Computed values

[r2SCAN] ErMn2Ge2 (I4/mmm, No. 139): d_NN(Ge–Ge) = 2.49 Å, nearest-neighbour Mn–Ge distance = 2.50 Å, nearest-neighbour Er–Ge distance = 3.12 Å
[r2SCAN] SrCaGe4 (Immm, No. 71): average Bader volume of Sr = 19.8 Å3, average Bader volume of Ca = 15.2 Å3, average Bader volume of Ge = 28.1 Å3
[r2SCAN] Ni7InSb2 (I4/mmm): width of the hyperbolic region = 0.00 eV, average interband contribution to Im(ε) in the 800–2500 nm range = 54
[r2SCAN] CrMnRh2 (P4/mmm, No. 123): volume scaling exponent of the magnetic moment = 1.01, bulk modulus = 171 GPa
[r2SCAN] ZrCrGe2 (Pbam, No. 55): cell volume per atom = 16.6 Å^3/atom
[r2SCAN+rVV10 shifted to the HSE06 gap] C18H18ClNOS (P-1): photon energy hν at the 1 per micron onset of direct absorption = 3.16 eV, computed onset energy in excess of the band gap E_g = 0.00 eV, photon energy hν at the 10 per micron onset of direct absorption = 3.35 eV, optical absorption coefficient for vertical transitions at a wavelength of 589 nm = 0.00 per μm, theoretical maximum power conversion efficiency of a 0.5 μm thick solar cell from direct absorption = 2.9 %
[r2SCAN] Ba2ZnGa2 (Immm, No. 71): CIELAB lightness L* = 74, CIE 1976 a* coordinate = -1, yellowness (b*) = 6, CIELAB chroma C* = 6
[r2SCAN] Mo2Co5Ir (Amm2, No. 38): volume scaling exponent of the magnetic moment = 2.75, bulk modulus = 239 GPa